Simulation summary

We ran GGA-PBEsol on ScIrCoSn(110) (F4̄3m) (8.9 Å film) and found that its electronic density of states near the Fermi level (within about 0.2 eV) is 0.497 states/eV per atom, its spin polarization P close to the Fermi level is 22.69 % and its maximum site-projected spin moment is 0.679 Bohr magnetons. We ran SevenNet-l3i5 (machine-learned potential) on KRb₂Ag₃O₆ (P2/m) and found that its ΔEf is -0.64 eV per atom.